Computed values

When orthorhombic ThCaF6 (Pmma) is calculated with DFT-PBEsol, the magnetic moment is 0.00 μ_B/atom. We ran r²SCAN+rVV10 on rhombohedral ScRbS2 (R-3m) and found that its magnetic moment is 0.00 μ_B/atom.